First-principles data

Task: estimate the DFT-r2SCAN result for YHfB4 (space group P6/mmm).
Answer: interband ε$_2$ averaged over 800–2500 nm 5.2

Task: estimate the DFT-r2SCAN result for NbZnAl (space group Imma).
Answer: interband ε$_2$ averaged over 800–2500 nm 34

Task: estimate the DFT-r2SCAN result for SnY$_2$La (space group P4/mmm).
Answer: interband ε$_2$ averaged over 800–2500 nm 37

Task: estimate the DFT-r2SCAN result for La3Mg2Ge4 (space group C2/m).
Answer: interband ε$_2$ averaged over 800–2500 nm 22

Task: estimate the DFT-r2SCAN result for half-Heusler PtMgSb.
Answer: interband ε$_2$ averaged over 800–2500 nm 9.5

Q: What does DFT-r2SCAN give for Ga$_2$Sr (space group Imma)?
A: The interband ε$_2$ averaged over 800–2500 nm is 25.

Q: What does DFT-r2SCAN give for La3Ru4P4 (space group Immm)?
A: The interband ε$_2$ averaged over 800–2500 nm is 30.

Task: estimate the DFT-r2SCAN result for PdNiW (space group Cmcm).
Answer: interband ε$_2$ averaged over 800–2500 nm 35

Task: estimate the DFT-r2SCAN result for NiTa$_3$C (space group Cmcm).
Answer: interband ε$_2$ averaged over 800–2500 nm 36

Q: What does DFT-r2SCAN give for IrRuCaSi$_2$ (space group I$\bar{4}$m2)?
A: The interband ε$_2$ averaged over 800–2500 nm is 18.

Task: estimate the DFT-r2SCAN result for Zr5Ru4Al (space group P4/mmm).
Answer: interband ε$_2$ averaged over 800–2500 nm 48

Q: What does DFT-r2SCAN give for Sn$_2$In$_2$LaBa (space group P$\bar{3}$m1)?
A: The interband ε$_2$ averaged over 800–2500 nm is 10.

Q: What does DFT-r2SCAN give for In$_4$RhSc$_5$ (space group P4/mmm)?
A: The interband ε$_2$ averaged over 800–2500 nm is 26.

Q: What does DFT-r2SCAN give for BiIn$_2$Pd$_8$ (space group C2/m)?
A: The interband ε$_2$ averaged over 800–2500 nm is 32.

Task: estimate the DFT-r2SCAN result for Zn$_6$RuNiSr$_2$ (space group R$\bar{3}$m).
Answer: interband ε$_2$ averaged over 800–2500 nm 31

Q: What does DFT-r2SCAN give for GaZn$_2$IrSc$_4$ (space group R$\bar{3}$m)?
A: The interband ε$_2$ averaged over 800–2500 nm is 31.

Q: What does DFT-r2SCAN give for VNb$_2$B$_2$ (space group P4/mbm)?
A: The interband ε$_2$ averaged over 800–2500 nm is 39.

Task: estimate the DFT-r2SCAN result for MoScC$_2$ (space group R$\bar{3}$m).
Answer: interband ε$_2$ averaged over 800–2500 nm 15

Task: estimate the DFT-r2SCAN result for CoTa (space group P6$_3$/mmc).
Answer: interband ε$_2$ averaged over 800–2500 nm 52

Task: estimate the DFT-r2SCAN result for CuIr$_2$Ti$_3$ (space group Cmmm).
Answer: interband ε$_2$ averaged over 800–2500 nm 39

Q: What does DFT-r2SCAN give for Rh$_4$FeTi$_5$ (space group P4/mmm)?
A: The interband ε$_2$ averaged over 800–2500 nm is 44.

Q: What does DFT-r2SCAN give for Al$_5$Au$_2$Sr (space group Immm)?
A: The interband ε$_2$ averaged over 800–2500 nm is 21.

Q: What does DFT-r2SCAN give for ZrZn (space group Pnma)?
A: The interband ε$_2$ averaged over 800–2500 nm is 37.

Q: What does DFT-r2SCAN give for CuPt$_2$Rh (space group Cmmm)?
A: The interband ε$_2$ averaged over 800–2500 nm is 57.